## gas-phase reaction Zr(N(CH3)2)3Cp → Zr(CH3NCH2)(N(CH3)2)Cp + HN(CH3)2
r2SCAN+rVV10//PBE0-D3(BJ) results
remark: not checked against measurements
reaction enthalpy at 298 K: 207.6 kJ/mol

## a-InGaZnO4 (low density, 5.53 g/cc), 11 O atoms (those within 4 Å of the defect) at an O vacancy holding one H (charge -1; as H on metal; the missing O was bonded to 1 In, 1 Ga and 1 Zn; nearest metals Zn at 1.8 Å, In at 2.4 Å, Ga at 2.8 Å, In at 2.9 Å and Zn at 3.0 Å)
DFT-r2SCAN results
remark: not checked against measurements; a learned potential made the glass; metals trap two of the electrons, and in HSE06 such forms are almost never as stable as charge +1; includes a lasting rearrangement of the glass; without the cell's charged background, about 0.2 eV higher per unit of positive charge
mean initial-state O 1s binding-energy shift (relative to the same atoms without the defect): -0.01 eV